DFT results

Compound, Case, Functional, Remark, Mean adsorption energy per adsorbate (negative if bound) (6.5 per nm²) [eV], Mean adsorption energy per adsorbate (negative if bound) (8.1 per nm²) [eV]
adlayer of AlCl on Al/Cu-terminated η2-CuAl(001) (axes b < c < a), lateral cell area: 1.23 nm², optB88-vdW//rev-vdW-DF2, not checked against measurements, -1.98, -1.92